With HSE06 hybrid DFT, we obtain for an O vacancy holding one H (charge 0; as H on metal; the missing O was bonded to 2 In and 1 Ga; nearest metals Ga at 2.0 Å, In at 2.3 Å, In at 2.9 Å, Ga at 3.0 Å and In at 3.5 Å) in a-InGaZnO4 (low density, 5.24 g/cc) (remark: not checked against measurements; a learned potential made the glass; it may ionize in a larger cell) an energy relative to the mean of the two neighbouring charge states (positive if this form is never stable) of 0.44 eV.